Calculated properties

Q: What does SevenNet-0+D3(BJ) (machine-learned potential) give for orthorhombic RbKAsOF₅ (Imm2)?
A: The bulk modulus is 19 GPa.

Task: estimate the BEEF-vdW result for tetragonal SbB₃As₄ (P-4m2).
Answer: volume 17.8 Å³ per atom

Q: What does r²SCAN give for tetragonal ZnBeMg₂Se₄ (I-42m) (remark: without LO-TO splitting)?
A: The highest zone-center phonon is 452 cm⁻¹.

Task: estimate the vdW-DF-cx result for VTe2 (P-6m2) (on the lattice of MoTe2).
Answer: density of states within about 0.2 eV of the Fermi level 0.434 states/eV per atom, spin polarisation near the Fermi level 2.81 % and largest spin moment on one atom 0.902 μB

Task: estimate the r2SCAN+rVV10 result for hexagonal GeSe₂ (P6₃mc) (-4.5% biaxial strain in the (0001) plane, other dimensions held).
Answer: computed band gap 0.00 eV
In the lab, unstrained GeSe2 (amorphous) shows an optical gap of 2.24 eV (298 K, approximate).

Q: What does TASK give for Ag2CO3 (P21/m) (at 5 GPa)?
A: The computed band gap is 1.38 eV.
When Ag2CO3 (monoclinic, P21/m) at ambient pressure is measured, the band gap is 2.5 eV.

Q: What does GGA-PBEsol give for tetragonal Co₆Ti₄ScLu (I4/mmm) (at 5 GPa)?
A: The lowest optical phonon at the zone centre (negative if imaginary) is 85.02 cm⁻¹.

Q: What does optPBE-vdW give for TaNbS2 (P-31m)?
A: The density of states within about 0.4 eV of the Fermi level is 0.628 states/eV per atom, the highest zone-centre vibration of the computed cell is 364.9 cm⁻¹ and the energy of mixing from NbS and TaS in the P63/mmc structure is -3.768 meV/atom.